Simulation summary

With PBEsol on rescaled r2SCAN geometries, we obtain for an isolated 0.69 nm thick (100) slab of niobium monoarsenide (I41md) (slab of 4 atomic layers, ordered F adlayer (2.4 atoms/nm²) on the top surface) (remark: not checked against measurements) a fluorine adsorption energy ΔE_ads per adatom (referenced to ½ F2, negative if favorable, without zero-point correction) of -4.94 eV.
With RPBE on rescaled r2SCAN geometries, we obtain for an isolated 0.59 nm thick (001) slab of tantalum monoarsenide (I41md) (asymmetric slab of 4 atomic layers, ordered F adlayer (8.4 atoms/nm²) on the Ta-terminated top surface) (remark: not checked against measurements) a fluorine adsorption energy ΔE_ads per adatom (referenced to ½ F2, negative if favorable, without zero-point correction) of -4.77 eV.
With RPBE on rescaled r2SCAN geometries, we obtain for an isolated 0.65 nm thick (0001) slab of osmium (P63/mmc) (slab of 3 atomic layers, ordered F adlayer (7.7 atoms/nm²) on the top surface) (remark: not checked against measurements) a fluorine adsorption energy ΔE_ads per adatom (referenced to ½ F2, negative if favorable, without zero-point correction) of -2.67 eV.